Calculated properties

DFT-HSE06 run on Rb2ZnSn in Cmcm finished: magnetic moment per atom = 0.00 μ_B/atom
DFT-r2SCAN run on CsSbSe2 in Cm finished: magnetic moment per atom = 0.00 μ_B/atom
DFT-r2SCAN run on ScAu2Si2 in I4/mmm finished: magnetic moment per atom = 0.00 μ_B/atom
DFT-r2SCAN run on CdVO2(PO4) in P1 finished: magnetic moment per atom = 0.00 μ_B/atom
DFT-r2SCAN run on Na3MoO4Cl in P4/nmm finished: magnetic moment per atom = 0.00 μ_B/atom
DFT-PBEsol run on CaAl2O(BO3)2 in R32 finished: magnetic moment per atom = 0.00 μ_B/atom
r2SCAN+rVV10 run on AgBiCdSe3 in Imm2 finished: magnetic moment per atom = 0.00 μ_B/atom
DFT-r2SCAN run on Au2Hg in Cmcm finished: magnetic moment per atom = 0.00 μ_B/atom
r2SCAN+rVV10 run on LuBeAlC2 in P2/m finished: magnetic moment per atom = 0.00 μ_B/atom
r2SCAN+rVV10 run on Ba2(IO3)(OH)3 in P31m finished: magnetic moment per atom = 0.00 μ_B/atom
DFT-PBE run on Li2MgPt in F-43m finished: magnetic moment per atom = 0.00 μ_B/atom
DFT-PBEsol run on SrThAu2Ge2 in P-3m1 finished: magnetic moment per atom = 0.00 μ_B/atom
DFT-HSE06 run on Li2ZnO2 in P42/nmc finished: magnetic moment per atom = 0.00 μ_B/atom
DFT-r2SCAN run on ScTi4C2N3 in R-3m finished: magnetic moment per atom = 0.00 μ_B/atom
r2SCAN+D3 run on Na3NbSeS3 in R3m finished: magnetic moment per atom = 0.00 μ_B/atom
r2SCAN+D3 run on 1T-Ta2CS2 finished: magnetic moment per atom = 0.00 μ_B/atom